compound	symmetry	theory	bulk elastic modulus [GPa]
B₆N₅P	R32	GFN1-xTB (tight binding)	124
MoZrNb₂O₈	Pmm2	PET-OMat-S (machine-learned potential)	182